We ran DFT (PBEsol) on Al₂LaO₆Y in P4/mmm (at 20 GPa) and found that its CBM effective mass is 0.46 m_e.